Calculated properties

With GGA-PBE, we obtain for the (11-20) surface of CuInPI (R3m) (14.5 Å film) an EA of 3.94 eV.
Calculations on a 2D slab of molybdenum disulfide (MoS₂) with PW91 yield an EA of 4.14 eV.
Calculations on a (010)-oriented rhombohedral Cd₅SeTe₄ surface (R3m) (6.8 Å slab) with GGA-PBE yield an EA of 3.47 eV.
Calculations on a (100)-oriented orthorhombic SiGe surface (Imm2) (7.9 Å thick hydrogen-passivated film) with GGA-PBE yield an EA of 3.32 eV.
Calculations on a (11-20)-oriented rhombohedral Al₃GaAsSb₃ surface (R3m) (8.6 Å slab) with GGA-PBE yield an EA of 4.04 eV.
Calculations on the (010) surface of Li2GaAlO4 (C2/m) (7.1 Å film) with GGA-PBE yield an EA of 3.11 eV.
Calculations on a (111)-oriented vacancy-ordered double perovskite rubidium hexabromostannate surface (6.1 Å slab) with HSE06@PBE yield an EA of 4.36 eV.
With rVV10, we obtain for a (11-20)-oriented rhombohedral SnSi₃ surface (R3m) (12.2 Å thick hydrogen-passivated film) an EA of 3.77 eV.
With WC, we obtain for a (10-10)-oriented trigonal SnMg₂S₃ surface (P-3m1) (16.4 Å slab) an EA of 2.91 eV.
With r²SCAN, we obtain for the (110) face of tetragonal lithium gallate (LiGaO₂) (P4/mmm) (6.4 Å slab) an EA of 4.84 eV.
With HSE06@PBE, we obtain for a (11-20)-oriented trigonal Ca₂SbCl surface (P3m1) (6.9 Å slab) an EA of 2.53 eV.
With PBEsol+D3, we obtain for a (001)-oriented monoclinic GaInO₃ surface (C2/m) (11.8 Å slab) an EA of 5.90 eV.
With HSE06@PBE, we obtain for a (100)-oriented ferroelectric orthorhombic hafnium oxide surface (10.5 Å slab) an EA of 2.35 eV. In the lab, HfO2 (phase not stated) shows an electron affinity of 2.7 eV.
With GGA-PBEsol, we obtain for a (11-20)-oriented rhombohedral AlInSb₂ surface (R3m) (11.2 Å slab) an EA of 4.20 eV.
With LDA, we obtain for a 2D slab of tetragonal antimony oxysulfide (Sb₂OS₂) (P4/nmm) (layer count 1) an EA of 4.47 eV.
With HSE03, we obtain for a 2D slab of CdCl2-type cobalt chloride (5-layer-thick film) an EA of 4.22 eV.